{"compound": "Sb3GaSe4Te2", "system": "neutral Sb-on-Te antisite defect (site 2 of 2) in a sheet, supercell size: 20 atoms", "method": "PBE+D3(BJ)", "remark": "doubtful: the moment doesn't fit the electron count, so bands are partly filled on this k-mesh", "net μ_spin per cell [Bohr magnetons]": 0.554, "highest spin magnetic moment among all atomic sites [Bohr magnetons]": 0.085}
{"compound": "Ga5InP5Sb", "space_group": "No. 156", "system": "neutral P-on-Ga antisite defect (site 4 of 5), supercell size: 36 atoms", "method": "HSE06", "net μ_spin per cell [Bohr magnetons]": 0.004, "highest spin magnetic moment among all atomic sites [Bohr magnetons]": 0.001}
{"compound": "In2SeS", "space_group": "Cm", "system": "sheet, 1 layer", "method": "PBE+D3(BJ)", "nearest-neighbor distance averaged over all atoms [Å]": 2.569, "distance between the outermost atomic planes [Å]": 5.475, "lattice constant a [Å]": 3.951, "lattice constant b [Å]": 6.833}
{"compound": "lanthanum zirconium oxide pyrochlore", "system": "Ga substitutional on Zr, site fraction 1/8", "method": "PBEsol", "ΔE_sub [eV]": 7.31}
{"compound": "GaAs (gallium monoarsenide)", "system": "(110) facet, 4.0 Å thick film", "measured": "electron affinity 4.07 eV (single crystal, (110) face, photoelectric threshold minus gap)", "method": "HSE06@PBE", "electron affinity [eV]": 3.42}
{"compound": "Pt2Mo-type Ni2V", "space_group": "No. 71", "system": "(001) facet, 11.3 Å thick film", "method": "PBE", "remark": "doubtful: it includes the strain energy of another functional's geometry", "γ_surf [J/m^2]": 2.67}
{"compound": "2H-metallic silver", "system": "(0001) facet, 9.6 Å thick film", "method": "PBE", "electronic density of states near the Fermi level (within about 0.2 eV) [states/eV per atom]": 0.307}
{"compound": "NbW3S4Te4", "space_group": "Pm", "method": "PBE+D3(BJ)", "remark": "doubtful", "electronic density of states near the Fermi level (within about 0.4 eV) [states/eV per atom]": 0.292}